r2SCAN gives tungsten substituted for silicon at the Σ11 (113)[1-10] symmetrical tilt grain boundary in fluorite-structured CoSi2 (segregation site: most open Si, boundary area per solute atom = 0.94 nm²) (remark: not checked against measurements; the solute relaxes over 1 Å off that site) an E_seg relative to a substitutional site in bulk CoSi2 (negative if bound) of 0.89 eV.
PBEsol gives S substituting for Co at the coincidence interface of Si-terminated CoSi2(111) with Ta-terminated WC-type TaN(0001) (areal solute density 1/0.86 nm⁻², commensurate 7:12 surface cells, θ = 10.9°, ε(TaN) = -2.2%, -2.2%) (remark: not checked against measurements; an idealized interface, with no sites tried inside the TaN) an energy of the solute at its most stable segregation site minus that on a substitutional site in bulk CoSi2 of -0.29 eV.